A 2D slab of Bi2Te2Se was studied in GGA-PBE, where its lattice constant a equals 4.331 Å and its thickness between the outermost atoms equals 7.281 Å.